Computed values

We ran MGGAC on the neutral point defect Hf<sub>Al</sub> (site 2 of 2) in tetragonal Hf<sub>12</sub>ZrAl<sub>3</sub> in P4/mmm (cell size N<sub>atoms</sub> = 32) and found that its electronic density of states near the Fermi level (within about 0.4 eV) is 0.966 states/eV per atom.
We ran vdW-DF2 on the neutral point defect Va<sub>I</sub> in orthorhombic KSrBrI<sub>2</sub> in Cmcm (cell size N<sub>atoms</sub> = 30) and found that its net μ<sub>spin</sub> per cell is 0.967 μB and its highest spin magnetic moment among all atomic sites is 0.051 μB.
We ran GGA-PBEsol on the point defect Ag<sub>Nb</sub> in monoclinic yttrium niobate (1 out of 4) and found that its substitution energy is 12.41 eV.
When the (100) surface of SrZn2InGa in I4mm (4.4 Å film) is calculated with LDA (remark: doubtful: it includes the strain energy of another functional's geometry), the surface energy is 1.09 J/m^2.
We ran optB88-vdW on trigonal TiWN<sub>2</sub> in P3m1 and found that its electronic density of states near the Fermi level (within about 0.2 eV) is 0.623 states/eV per atom.
We ran HSE on the (010) face of monoclinic Sr<sub>4</sub>SbBr<sub>5</sub> in C2/m (4.6 Å slab) and found that its surface energy is 0.33 J/m^2.
When tetragonal ordered Zr<sub>0.5</sub>Ti<sub>1.5</sub>Ge in I4mm is calculated with GGA-PBEsol (remark: without LO-TO splitting), the ω<sub>max</sub>(Γ) is 318 1/cm.
When the point defect Si<sub>Cu</sub> (site 1 of 2) in enargite-type Cu<sub>3</sub>SbS<sub>4</sub> (1 out of 12) is calculated with GGA-PBEsol, the electronic density of states near the Fermi level (within about 0.4 eV) is 0.447 states/eV per atom.
We ran HISS on the (010) surface of Sc2FeSi2 in C2/m (3.9 Å film) and found that its calculated E<sub>g</sub> is 0.00 eV.
When the (001) face of monoclinic Pd<sub>2</sub>Au<sub>3</sub>In<sub>2</sub> in C2/m (13.2 Å slab) is calculated with vdW-DF-C09 (remark: doubtful), the electronic density of states near the Fermi level (within about 0.2 eV) is 0.323 states/eV per atom.
When the (110) face of cubic CaYAuSn in F-43m (10.3 Å slab) is calculated with r2SCAN+SOC (remark: doubtful), the electronic density of states near the Fermi level (within about 0.2 eV) is 0.269 states/eV per atom.
We ran HSE on trigonal ordered K<sub>1.5</sub>Na<sub>0.5</sub>PO<sub>3</sub>F in P-3m1 and found that its calculated largest gap near E<sub>F</sub> is 6.366 eV and its calculated HOMO-LUMO gap is 6.366 eV.
We ran GGA-PBEsol on the (100) face of orthorhombic MoIrAl in Imma (13.7 Å slab) and found that its calculated E<sub>g</sub> is 0.00 eV.
When Pb substituting for In (site 3 of 3) in Sc4In3N7 in Imm2 (1 in 6) is calculated with r²SCAN, the lattice constant a is 3.256 Å, the b lattice parameter is 4.613 Å, the c-axis length is 22.71 Å, the average nearest-neighbor distance at the 6-coordinate dopant site is 2.403 Å and the volumetric strain based on volume per atom is 2.122 %.
We ran HSE on the (11-20) face of trigonal SrBeAsH in P3m1 (9.9 Å slab) and found that its calculated minimum direct band gap is 2.409 eV.
When the (110) face of cubic TiNi<sub>2</sub>Sn in Fm-3m (8.5 Å slab) is calculated with r²SCAN, the ⟨d<sub>NN</sub>⟩ is 2.507 Å, the film thickness measured between the outermost atomic centers is 6.994 Å and the shortest interatomic distance is 2.471 Å.